| Compound | Symmetry | Method | Result | measured |
|---|---|---|---|---|
| Sr3CaTiO6 | R-3c | r²SCAN | density 4.73 g/cm³; energy above competing phases 26 meV/atom; cohesive energy 5.88 eV/atom | - |
| AlGaCu$_{2}$Se$_{4}$ | I-4, no. 82 | r²SCAN+rVV10 | density 5.23 g/cm³; energy above competing phases 1 meV/atom; cohesive energy 3.88 eV/atom | - |
| GaTlO$_{2}$ | R32, no. 155 | r²SCAN | density 8.13 g/cm³; energy above competing phases -17 meV/atom; cohesive energy 4.22 eV/atom | - |
| SnRb$_{2}$TeO$_{6}$ | P-1, no. 2 | r²SCAN | density 5.09 g/cm³; energy above competing phases 17 meV/atom; cohesive energy 4.03 eV/atom | - |
| AuMg$_{3}$ | P6$_{3}$/mmc, no. 194 | r²SCAN | density 5.60 g/cm³; energy above competing phases 19 meV/atom; cohesive energy 2.55 eV/atom; states at Fermi level 0.27 per eV per atom | - |
| Zr$_{3}$Y$_{2}$C$_{4}$ | R-3m, no. 166 | r²SCAN | density 5.70 g/cm³; energy above competing phases 31 meV/atom; cohesive energy 6.97 eV/atom; states at Fermi level 0.29 per eV per atom | - |
| KH4F5 | Cmcm | r²SCAN+rVV10 | density 1.86 g/cm³; cohesive energy 3.47 eV/atom | KH4F5 (scheelite type, I41/a): density = 1.7 g/cm³ (single crystal, X-ray density, single-crystal X-ray diffraction) |
| Ga$_{2}$ZrGe | I4/mmm, no. 139 | r²SCAN | density 7.26 g/cm³; energy above competing phases 94 meV/atom; cohesive energy 4.22 eV/atom; states at Fermi level 0.53 per eV per atom | - |
| RbBr$_{2}$F | P-6m2, no. 187 | r²SCAN | density 3.09 g/cm³; energy above competing phases 25 meV/atom | - |
| CsCuSnBr6 | P1 | r²SCAN+rVV10 | density 4.63 g/cm³; energy above competing phases 54 meV/atom; cohesive energy 2.88 eV/atom | - |
| double perovskite MnSr$_{2}$TeO$_{6}$ | P2$_{1}$/c, no. 14 | r²SCAN+U | density 5.78 g/cm³; energy above competing phases -39 meV/atom | - |
| CeIr2Si2 | I4/mmm | r²SCAN | density 11.33 g/cm³; cohesive energy 6.64 eV/atom; states at Fermi level 0.55 per eV per atom | - |
| ZrSiSb | P4/nmm | r²SCAN+rVV10 | density 6.61 g/cm³; energy above competing phases 10 meV/atom; cohesive energy 5.19 eV/atom; states at Fermi level 0.33 per eV per atom | - |
| terbium nickel germanide (TbNi2Ge2) | I4/mmm | r²SCAN | density 8.79 g/cm³; states at Fermi level 0.61 per eV per atom | - |
| CdK$_{2}$SiO$_{4}$ | I-4, no. 82 | r²SCAN | density 3.73 g/cm³; energy above competing phases 7 meV/atom; cohesive energy 4.56 eV/atom | - |
| ZnPb$_{3}$Ge$_{4}$SiO$_{14}$ | P3, no. 143 | r²SCAN | density 6.63 g/cm³; cohesive energy 4.86 eV/atom | - |